Simulation summary

compound  system  method  remark  result
amorphous oxide of Ga and Zn in the atomic ratio 1:5  O atom (bonded to 4 Zn; 3.37 Å from the defect) at an O vacancy holding one H (charge +1; as H on metal; the missing O was bonded to 4 Zn; nearest metals Zn at 1.8 Å, Zn at 1.9 Å, Zn at 1.9 Å, Zn at 2.7 Å and Ga at 3.8 Å)  DFT (r2SCAN)  such values missed their lab check; a learned potential made the glass  electric quadrupole coupling constant C_Q of the O-17 nucleus -2.93 MHz; electric-field-gradient (EFG) asymmetry η 0.75
amorphous oxide of In and Zn in the atomic ratio 1:5  O atom (bonded to 2 In and 1 Zn; to 2 In and 2 Zn without the defect; 2.70 Å from the defect) at interstitial H (charge -1; as H on metal; nearest metals Zn at 1.6 Å, Zn at 1.7 Å, Zn at 2.7 Å, Zn at 2.7 Å and Zn at 2.8 Å)  HSE06 on r2SCAN geometries  such values missed their lab check; a learned potential made the glass; usually not the lowest form at this charge; the sign means little, as η is near 1  electric quadrupole coupling constant C_Q of the O-17 nucleus 4.64 MHz
amorphous In-Ga oxide (In:Ga = 3:1)  O atom (bonded to 3 In and 1 Ga; to 2 In and 1 Ga without the defect; 3.21 Å from the defect) at an O vacancy holding one H (charge -1; as H on metal; the missing O was bonded to 2 In and 1 Ga; nearest metals In at 2.0 Å, In at 2.0 Å, In at 3.4 Å, In at 3.4 Å and In at 3.5 Å)  DFT (r2SCAN)  such values missed their lab check; a learned potential made the glass; metals trap two of the electrons, and in HSE06 such forms are almost never as stable as charge +1  electric quadrupole coupling constant C_Q of the O-17 nucleus -2.56 MHz; electric-field-gradient (EFG) asymmetry η 0.85
amorphous InGaZnO4 (cooled at 3 K/ps)  O atom (bonded to 2 Ga and 1 Zn; 3.30 Å from the defect) at interstitial H (charge +1; as a hydroxyl; nearest metals Zn at 2.4 Å, Zn at 2.5 Å, In at 2.6 Å, Ga at 2.9 Å and In at 3.0 Å)  DFT (r2SCAN)  such values missed their lab check; a learned potential made the glass; includes a lasting rearrangement of the glass  electric quadrupole coupling constant C_Q of the O-17 nucleus 5.10 MHz; electric-field-gradient (EFG) asymmetry η 0.75
amorphous In-Zn oxide (In:Zn = 5:1)  O atom (bonded to 4 In; 2.92 Å from the defect) at an O vacancy holding two H (charge 0; as two H on metals; the missing O was bonded to 3 In; nearest metals In at 2.0 Å, In at 2.1 Å, In at 2.3 Å, In at 2.8 Å and In at 3.3 Å)  HSE06 on r2SCAN geometries  such values missed their lab check; a learned potential made the glass; the sign means little, as η is near 1  electric quadrupole coupling constant C_Q of the O-17 nucleus 1.36 MHz
amorphous In-Ga-Zn-O (In:Ga:Zn = 4:2:3)  O atom (bonded to 2 In and 2 Zn at 1.94 to 2.23 Å), sample 5, generated by quenching, no defect introduced  HSE06 on r2SCAN geometries  such values missed their lab check; a learned potential made the glass  electric quadrupole coupling constant C_Q of the O-17 nucleus -1.53 MHz
amorphous Ga2O3 (a-Ga2O3)  O atom (bonded to 3 Ga at 1.87 to 1.95 Å), sample 4, generated by quenching, no defect introduced  HSE06 on r2SCAN geometries  such values missed their lab check; a learned potential made the glass  electric quadrupole coupling constant C_Q of the O-17 nucleus 6.12 MHz
amorphous In-Ga-Zn-O (In:Ga:Zn = 1:2:1)  O atom (bonded to 3 In and 1 Zn; 2.86 Å from the defect) at interstitial H (charge -1; as H on metal; nearest metals Zn at 1.6 Å, In at 1.9 Å, Ga at 2.8 Å, In at 2.9 Å and In at 2.9 Å)  DFT (r2SCAN)  such values missed their lab check; a learned potential made the glass; usually not the lowest form at this charge  electric quadrupole coupling constant C_Q of the O-17 nucleus -2.94 MHz; electric-field-gradient (EFG) asymmetry η 0.54
amorphous In-Ga-Zn-O (In:Ga:Zn = 2:1:3)  O atom (bonded to 1 In and 3 Zn; 2.98 Å from the defect) at an O vacancy holding one H (charge +1; as H on metal; the missing O was bonded to 2 In and 2 Zn; nearest metals In at 1.9 Å, Zn at 1.9 Å, In at 2.4 Å, Zn at 2.4 Å and Zn at 3.7 Å)  HSE06 on r2SCAN geometries  such values missed their lab check; a learned potential made the glass  electric quadrupole coupling constant C_Q of the O-17 nucleus -2.79 MHz
amorphous In2O3  O atom (bonded to 4 In at 2.14 to 2.33 Å), defect-free, quenched sample 4  LAK on r2SCAN geometries  such values missed their lab check; a learned potential made the glass  electric quadrupole coupling constant C_Q of the O-17 nucleus 2.47 MHz
amorphous In-Ga-Zn oxide (In:Ga:Zn = 1:1:4)  O atom (bonded to 1 In and 3 Zn; 2.99 Å from the defect) at interstitial H (charge +1; as a hydroxyl; nearest metals In at 2.5 Å, Zn at 2.5 Å, Zn at 2.5 Å, Zn at 2.7 Å and In at 2.8 Å)  LAK on r2SCAN geometries  such values missed their lab check; a learned potential made the glass; includes a lasting rearrangement of the glass  electric quadrupole coupling constant C_Q of the O-17 nucleus -1.60 MHz
amorphous In-Ga-Zn oxide (In:Ga:Zn = 2:2:1)  O atom (bonded to 1 In and 2 Ga; 3.57 Å from the defect) at interstitial H (charge -1; as a hydroxyl; nearest metals Ga at 2.4 Å, Zn at 2.4 Å, Ga at 2.6 Å, In at 2.8 Å and Zn at 2.9 Å)  LAK on r2SCAN geometries  such values missed their lab check; a learned potential made the glass; it may ionize in a larger cell; metals trap two of the electrons, and in HSE06 such forms are almost never as stable as charge +1  electric quadrupole coupling constant C_Q of the O-17 nucleus 4.78 MHz
amorphous In-Ga-Zn-O (In:Ga:Zn = 3:1:2)  O atom (bonded to 3 In and 1 Ga; 3.29 Å from the defect) at an O vacancy holding two H (charge 0; as two H on metals; the missing O was bonded to 2 In, 1 Ga and 1 Zn; nearest metals In at 2.1 Å, In at 2.1 Å, Ga at 2.3 Å, Zn at 2.8 Å and Ga at 3.3 Å)  HSE06 on r2SCAN geometries  such values missed their lab check; a learned potential made the glass; includes a lasting rearrangement of the glass  electric quadrupole coupling constant C_Q of the O-17 nucleus -3.94 MHz
amorphous Ga-Zn oxide (Ga:Zn = 2:1)  O atom (bonded to 3 Ga at 1.81 to 1.97 Å), defect-free, quenched sample 2  LAK on r2SCAN geometries  such values missed their lab check; a learned potential made the glass  electric quadrupole coupling constant C_Q of the O-17 nucleus 4.29 MHz
amorphous In-Ga-Zn-O (In:Ga:Zn = 10:1:1)  O atom (bonded to 2 In and 1 Ga at 1.83 to 2.14 Å), sample 4, generated by quenching, no defect introduced  r2SCAN with semicore states  such values missed their lab check; a learned potential made the glass  electric quadrupole coupling constant C_Q of the O-17 nucleus 5.30 MHz
amorphous oxide of In and Zn in the atomic ratio 1:2  O atom (bonded to 1 In and 3 Zn at 1.95 to 2.32 Å), sample 1, generated by quenching, no defect introduced  DFT (r2SCAN)  such values missed their lab check; a learned potential made the glass  electric quadrupole coupling constant C_Q of the O-17 nucleus -1.92 MHz; electric-field-gradient (EFG) asymmetry η 0.63
amorphous In-Ga-Zn-O (In:Ga:Zn = 2:1:2)  O atom (bonded to 2 In and 2 Zn; 2.70 Å from the defect) at an O vacancy (charge 0; the missing O was bonded to 3 In; nearest metals In at 1.8 Å, In at 1.9 Å, In at 2.5 Å, In at 3.2 Å and Zn at 3.5 Å)  LAK on r2SCAN geometries  such values missed their lab check; a learned potential made the glass  electric quadrupole coupling constant C_Q of the O-17 nucleus -1.59 MHz
amorphous In-Ga-Zn-O (In:Ga:Zn = 5:1:3)  O atom (bonded to 3 In and 1 Zn; to 3 In without the defect; 3.72 Å from the defect) at an O vacancy (charge 0; the missing O was bonded to 3 In; nearest metals In at 2.0 Å, Zn at 2.2 Å, In at 2.4 Å, In at 2.5 Å and In at 2.9 Å)  HSE06 on r2SCAN geometries  such values missed their lab check; a learned potential made the glass; the structure isn't a minimum in HSE06; it may ionize in a larger cell  electric quadrupole coupling constant C_Q of the O-17 nucleus -3.16 MHz
amorphous Ga-Zn oxide (Ga:Zn = 5:1)  O atom (bonded to 2 Ga and 1 Zn at 1.82 to 2.00 Å), defect-free, quenched sample 1  LAK on r2SCAN geometries  such values missed their lab check; a learned potential made the glass  electric quadrupole coupling constant C_Q of the O-17 nucleus 5.12 MHz
amorphous oxide of In and Zn in the atomic ratio 1:1  O atom (bonded to 1 In and 3 Zn; 3.51 Å from the defect) at interstitial H (charge -1; as a hydroxyl; nearest metals Zn at 2.4 Å, Zn at 2.4 Å, Zn at 2.5 Å, In at 2.7 Å and In at 3.0 Å)  LAK on r2SCAN geometries  such values missed their lab check; a learned potential made the glass; it may ionize in a larger cell; metals trap two of the electrons, and in HSE06 such forms are almost never as stable as charge +1  electric quadrupole coupling constant C_Q of the O-17 nucleus 3.22 MHz
amorphous In-Ga oxide (In:Ga = 2:1)  O atom (bonded to 1 In and 2 Ga; 2.85 Å from the defect) at an O vacancy holding one H (charge +1; as H on metal; the missing O was bonded to 1 In and 2 Ga; nearest metals Ga at 2.1 Å, Ga at 2.5 Å, In at 3.1 Å, Ga at 3.2 Å and Ga at 3.6 Å)  LAK on r2SCAN geometries  such values missed their lab check; a learned potential made the glass  electric quadrupole coupling constant C_Q of the O-17 nucleus 5.24 MHz
amorphous In-Ga-Zn-O (In:Ga:Zn = 4:1:1)  O atom (bonded to 2 In and 1 Ga at 1.84 to 2.18 Å), sample 3, generated by quenching, no defect introduced  HSE06 on r2SCAN geometries  such values missed their lab check; a learned potential made the glass  electric quadrupole coupling constant C_Q of the O-17 nucleus 6.52 MHz
amorphous In-Ga-Zn-O (In:Ga:Zn = 1:3:2)  O atom (bonded to 1 In and 2 Ga; to 3 Ga without the defect; 2.89 Å from the defect) at an O vacancy holding one H (charge -1; as H on metal; the missing O was bonded to 1 In and 2 Ga; nearest metals Ga at 1.8 Å, Ga at 2.0 Å, Ga at 2.8 Å, In at 3.0 Å and Zn at 3.3 Å)  LAK on r2SCAN geometries  such values missed their lab check; a learned potential made the glass; metals trap two of the electrons, and in HSE06 such forms are almost never as stable as charge +1; includes a lasting rearrangement of the glass  electric quadrupole coupling constant C_Q of the O-17 nucleus 4.19 MHz
amorphous In-Ga-Zn oxide (In:Ga:Zn = 2:1:1)  O atom (bonded to 2 In, 1 Ga and 1 Zn; 3.39 Å from the defect) at interstitial H (charge +1; as a hydroxyl; nearest metals Zn at 2.5 Å, In at 2.5 Å, In at 2.6 Å, Ga at 2.7 Å and In at 3.1 Å)  HSE06 on r2SCAN geometries  such values missed their lab check; a learned potential made the glass  electric quadrupole coupling constant C_Q of the O-17 nucleus 3.38 MHz
amorphous In-Ga-Zn-O (In:Ga:Zn = 1:1:2)  O atom (bonded to 1 In and 3 Zn; 3.00 Å from the defect) at interstitial H (charge -1; as H on metal; nearest metals In at 1.8 Å, In at 1.9 Å, Zn at 2.2 Å, Zn at 2.9 Å and Zn at 3.2 Å)  LAK on r2SCAN geometries  such values missed their lab check; a learned potential made the glass; usually not the lowest form at this charge; includes a lasting rearrangement of the glass; the sign means little, as η is near 1  electric quadrupole coupling constant C_Q of the O-17 nucleus 1.76 MHz
amorphous In-Ga-Zn-O (In:Ga:Zn = 3:2:1)  O atom (bonded to 2 In and 2 Ga; 3.50 Å from the defect) at an O vacancy holding two H (charge +2; as one H on metal and a hydroxyl; the missing O was bonded to 2 In, 1 Ga and 1 Zn; nearest metals Ga at 1.9 Å, Zn at 2.4 Å, In at 2.7 Å, In at 3.0 Å and In at 3.7 Å)  DFT (r2SCAN)  such values missed their lab check; a learned potential made the glass; the sign means little, as η is near 1  electric quadrupole coupling constant C_Q of the O-17 nucleus -3.16 MHz; electric-field-gradient (EFG) asymmetry η 0.97
amorphous oxide of In and Ga in the atomic ratio 1:1  O atom (bonded to 2 In and 1 Ga at 2.02 to 2.10 Å), sample 1, generated by quenching, no defect introduced  DFT (r2SCAN)  such values missed their lab check; a learned potential made the glass  electric quadrupole coupling constant C_Q of the O-17 nucleus 3.80 MHz; electric-field-gradient (EFG) asymmetry η 0.84
amorphous In-Ga-Zn-O (In:Ga:Zn = 5:1:6)  O atom (bonded to 1 In and 3 Zn; 3.13 Å from the defect) at interstitial H (charge -1; as a hydroxyl; nearest metals Zn at 2.4 Å, Ga at 2.5 Å, Zn at 2.6 Å, In at 2.8 Å and In at 3.0 Å)  DFT (r2SCAN)  such values missed their lab check; a learned potential made the glass; it may ionize in a larger cell; metals trap two of the electrons, and in HSE06 such forms are almost never as stable as charge +1  electric quadrupole coupling constant C_Q of the O-17 nucleus -2.99 MHz; electric-field-gradient (EFG) asymmetry η 0.39
amorphous oxide of In and Zn in the atomic ratio 1:3  O atom (bonded to 1 In and 3 Zn; 3.07 Å from the defect) at an O vacancy (charge 0; the missing O was bonded to 2 In and 2 Zn; nearest metals Zn at 1.6 Å, In at 2.0 Å, Zn at 2.2 Å, In at 2.6 Å and Zn at 2.7 Å)  HSE06 on r2SCAN geometries  such values missed their lab check; a learned potential made the glass; it may ionize in a larger cell  electric quadrupole coupling constant C_Q of the O-17 nucleus 1.10 MHz